DFT results

| crystal | method | remark | result |
|---|---|---|---|
| vertical WSTe/PtSTe heterostructure of monolayers | HSE06 with r2SCAN's spin-orbit shift | - | calculated lower sheet's gap 1.230 eV; calculated upper sheet's gap 1.649 eV |
| HZO(001) [P21] [ferroelectric hafnia (100)] with a 4H silicon carbide (11-20) overlayer | r2SCAN+rVV10 with HSE06 band edges | - | valence offset (film less substrate) 2.92 eV; conduction offset (film less substrate) 0.34 eV |
| barium antimonate (11-20) [P-31m] with a tin dioxide (101) [P42/mnm] overlayer | r2SCAN+rVV10 with HSE06 band edges | - | valence offset (film less substrate) 1.14 eV; conduction offset (film less substrate) -0.88 eV |
| ErPt3/zinc oxide (0001) | r2SCAN with HSE06 band edges | this method failed its lab check; 4f levels left out | electron barrier -0.47 eV; hole barrier 2.97 eV |